First-principles data

## strontium scandate (SrSc2O4) (space group C2/c)
r2SCAN meta-GGA results
conduction-band effective mass: 3.50 m0

## iridium(IV) fluoride (IrF4) (space group Fdd2)
HSE06 hybrid DFT results
conduction-band effective mass: 3.90 m0

## Tl3Tb2HoSe6 (space group C2/m)
r2SCAN+rVV10 results
conduction-band effective mass: 0.72 m0

## FrCuF5 (space group Immm)
r2SCAN meta-GGA results
conduction-band effective mass: 0.81 m0

## Tl2MnZr2Se6 (space group C2/m)
r2SCAN+rVV10 results
conduction-band effective mass: 0.94 m0

## Ra2CuAmO6 (space group I4/mmm)
r2SCAN meta-GGA results
conduction-band effective mass: 7.50 m0

## La3CBr5 (space group C2/c)
r2SCAN+rVV10 results
conduction-band effective mass: 1.50 m0

## Cu2NiF9 (space group C2)
r2SCAN+U results
conduction-band effective mass: 11.00 m0

## EuBi2O4Br (space group P4/mmm)
r2SCAN meta-GGA results
conduction-band effective mass: 20.00 m0

## NaSr3TaO6 (space group R-3c)
r2SCAN meta-GGA results
conduction-band effective mass: 1.20 m0

## NaFeInF6 (space group P4_2nm)
r2SCAN+U results
conduction-band effective mass: 0.58 m0

## BiScS3 (space group P2_1/m)
r2SCAN+rVV10 results
conduction-band effective mass: 0.65 m0